DFT results

According to hybrid DFT (HSE06), CoPdPt3Ni4 [Fmm2] has a magnetic moment per atom of 0.81 μ_B/atom.
According to DFT (r2SCAN), Ti₂Nb₂C₃ [C2/m, monoclinic] has a N(E) within ~0.2 eV of E_F of 0.358 states/eV per atom.
According to MACE-MPA-0 (machine-learned potential), a Fe-on-Rh substitution in IrRhCo₂ [I4̄m2, tetragonal] (substitution level 1/9) has an energy of substitution of -0.08 eV.
At the hybrid DFT (HSE06) level, a neutral Se vacancy (site 2 of 6) in a sheet of PdZrWSe6 (27-atom cell, from the pure elements) (remark: doubtful: it includes the strain energy of another functional's geometry) shows a formation energy E_f of 1.03 eV.
According to EAM (force field), CoPt₃Cu₃ [R3m, rhombohedral] has a lowest zone-center optical phonon frequency (negative if imaginary) of 38.39 cm^-1.
According to r2SCAN+rVV10, a Co-on-Mn substitution in Mn₂IrN [P6̄m2, hexagonal] (substitution level 1/18) has a N(E) within ~0.4 eV of E_F of 1.003 states/eV per atom.
According to DFT (PBEsol), Cs₂GeF₂Cl₄ [I4/mmm, tetragonal] has an electron band mass of 0.74 m₀.
According to r2SCAN+D3(BJ)+SOC, the (100) surface of Cs2CuAuCl2Br4 [I4/mmm] (14.9 Å film) has a surface energy σ of 0.24 J/m^2.
According to DFT (PBEsol), a S-on-O substitution (6-fold site) in Li₃SbO₄ [P2/c, monoclinic] (doped with 12.5% sulfur) has a lattice parameter a of 5.314 angstrom, a length of lattice vector b of 6.522 angstrom, a c-axis lattice parameter of 5.216 angstrom, an average nearest-neighbor distance at the 6-coordinate dopant site of 2.502 angstrom and a ΔV/V (per-atom volumes) of 13.82 %.
At the hybrid DFT (HSE06) level, a neutral H-site vacancy in ferroelectric RDP (RbH₂PO₄) (32-atom host supercell, chemical potentials taken from the elemental phases) (remark: doubtful: it includes the strain energy of another functional's geometry) shows a formation energy E_f of 3.37 eV.
According to DFT (PBEsol), a Na-on-Sr substitution in Sr₂Zn₄AlSn₃ [P4̄m2, tetragonal] (substitution level 1/8) has a N(E) within ~0.4 eV of E_F of 0.249 states/eV per atom.
At the hybrid DFT (HSE06) level, HfNb₁₁ [Cmmm, orthorhombic] shows a computed energy gap of 0.00 eV.
At the BLYP level, a (100)-oriented surface of SrIr₂Si₂ [I4/mmm, tetragonal] (d_slab = 12.3 Å) shows a N(E) within ~0.2 eV of E_F of 0.467 states/eV per atom.
At the vdW-DF2 level, MgScTiS₄ [Imma, orthorhombic] (remark: doubtful: it includes the strain energy of another functional's geometry) shows an E_form of -1.81 eV/atom.
At the DFT (PBEsol) level, a Hf-on-La substitution in Rb₃LaCl₆ [R3̄, rhombohedral] (substitution level 1/4) shows an energy of substitution of 3.26 eV.
According to DFT (PBEsol), a neutral In-site vacancy (13-fold site) in Zr₄MoIn₃ [P4/mmm, tetragonal] (32-atom host supercell, chemical potentials taken from the elemental phases) has a formation energy E_f of 1.81 eV.
At the r2SCAN-L level, a neutral Ag-site vacancy (site 2 of 2) in Ag₂CuInS₄ [I4̄, tetragonal] (32-atom host supercell, chemical potentials taken from the elemental phases) (remark: doubtful: it includes the strain energy of another functional's geometry) shows a formation energy E_f of 1.45 eV.
According to DFT (PBEsol), the (11-20) surface of SrGa2Si2 [P-3m1] (4.2 Å film) has a computed energy gap of 0.44 eV.
According to rMS-RPBEl, a Sr-on-Ta substitution in 2H-TaSe₂ (substitution level 1/8) (remark: doubtful: the cells may differ in a second way, such as a distortion that only some of them made, so their differences needn't come from the stated change) has a N(E) within ~0.4 eV of E_F of 0.599 states/eV per atom.
According to hybrid DFT (HSE06), neutral S on the Cu site in Ba₂ThCu₂S₅ [C2/m, monoclinic] (30-atom host supercell, chemical potentials taken from the elemental phases) (remark: doubtful: it includes the strain energy of another functional's geometry) has a formation energy E_f of 2.21 eV.
At the vdW-DF-cx level, Ga substituting for Ni (site 3 of 3) in Pt2PdNi3 [C2] (1 in 18) (remark: doubtful: it includes the strain energy of another functional's geometry) shows an energy of substitution of -1.13 eV.
At the DFT (PBEsol) level, a (101̄0)-oriented surface of TaMo₂N₃ [P3̄1m, trigonal] (d_slab = 8.6 Å) shows an electron work function of 3.87 eV.
At the HISS level, TaW₂MoSi₈ [C2/m, monoclinic] shows a N(E) within ~0.4 eV of E_F of 0.159 states/eV per atom.
At the DFT (r2SCAN) level, PdAuSb2 [P-3m1] shows a lattice parameter a of 4.287 angstrom, a c-axis lattice parameter of 5.585 angstrom, a theoretical density of 10.22 g cm⁻³, a mean NN distance of 2.775 angstrom and a minimum interatomic distance of 2.770 angstrom.